a-In-Zn-O (cation ratio In:Zn = 5:1), In atom (bonded to 6 O; 2.74 Å from the defect) at an O vacancy holding one H (charge +1; as H on metal; the missing O was bonded to 4 In; nearest metals In at 2.0 Å, In at 2.4 Å, In at 2.5 Å, In at 2.7 Å and Zn at 3.1 Å) / DFT-r2SCAN (remark: not checked against measurements; a learned potential made the glass; without the cell's charged background, about 0.2 eV higher per unit of positive charge; with the core hole its sign may differ) / initial-state In 1s core-level shift (CLS) from the mean In binding energy in the defect-free film 0.58 eV / initial-state In 1s core-level shift (CLS) from the same atom's binding energy in the pristine structure 0.42 eV
amorphous organosilicate dielectric (SiCOH) with a CH2 bridge fraction of 0.25 (model composition Si32C16O48H32), reaction Si-O + H2S → Si-SH + H-O of one molecule with one Si-O bond, at one 1.63 Å bond picked as typical, with the attacked Si bonded to 4 O, and the leaving O to 2 Si at an angle of 144° to the bond / r2SCAN on r2SCAN+rVV10 geometries (remark: not checked against measurements; the glass is a bond-switching model) / ΔE(free molecule + empty glass → pre-reaction complex) -0.24 eV
a-In-Ga-O (cation ratio In:Ga = 1:1), Ga atom (bonded to 6 O; 2.78 Å from the defect) at interstitial H (charge -1; as a hydroxyl; nearest metals Ga at 2.4 Å, In at 2.5 Å, In at 2.6 Å, Ga at 2.6 Å and Ga at 2.8 Å) / LAK on r2SCAN geometries (remark: such values missed their lab check; a learned potential made the glass; it may ionize in a larger cell; metals trap two of the electrons, and in HSE06 such forms are almost never as stable as charge +1; includes a lasting rearrangement of the glass) / C_Q(⁷¹Ga) -16.6 MHz
silicon carbide (P63mc), Ge dopant on the Si sublattice at the C core of the 30° Shockley partial on the basal plane, 4H polytype, Burgers vector 1/3⟨1-100⟩, line along ⟨11-20⟩, glide plane (0001), core structure: glide set, with its core atoms paired along the line, one defect per 12.3 Å of line / HSE06 on r2SCAN geometries (remark: the same calculation in r2SCAN missed its lab check in Si) / binding energy to the dislocation (positive = attractive) at a Fermi level 0.46 eV above the VBM 0.26 eV / binding energy to the dislocation (positive = attractive) at a Fermi level 2.39 eV above the VBM 0.26 eV
cadmium(II) sulfide (P63mc), wurtzite structure, in tension along [10-10], other stresses relaxed / DFT-r2SCAN / true tensile stress at 1% strain 0.49 GPa / true tensile stress at 2.5% strain 1.27 GPa / true tensile stress at 5% strain 2.60 GPa / true tensile stress at 7.5% strain 3.98 GPa / true tensile stress at 10% strain 5.35 GPa / true tensile stress at 12.5% strain 6.69 GPa
elementary step Me-amd* → CH3NC(CH3)NCH2* + H* on Cu(111), Me-amd: N,N'-dimethylacetamidinate / rev-vdW-DF2 (remark: not checked against measurements) / ΔE_rxn (species adsorbed separately) 0.62 eV
SiHCl3* scission to SiHCl2* + Cl* on Si-terminated CoSi2 (111) precovered by 9.0 Cl nm⁻², 1.12 nm² cell / harmonic transition-state theory on r2SCAN+rVV10//rev-vdW-DF2 (remark: the same calculation in rev-vdW-DF2 missed its lab check on clean surfaces' barriers; the barrier may be too high, as the path starts above the reactants' lowest state; the saddle has no imaginary mode on a rigid slab; may include a further rebuilding of the surface; the saddle is mainly another motion than the bond's breaking) / common logarithm of the reaction probability per surface collision from the gas phase at 300 °C, layer blocking not included -31.9
D0₂₃-ZrAl3(110) (Al-terminated) with an adlayer of I atoms, 1.47 nm² cell / rev-vdW-DF2 (remark: not checked against measurements; the surface itself rearranges) / E_form per adsorbate (mean, 6.1 nm⁻², I2(g) reference) -1.64 eV / E_form per adsorbate (mean, 6.8 nm⁻², I2(g) reference) -1.55 eV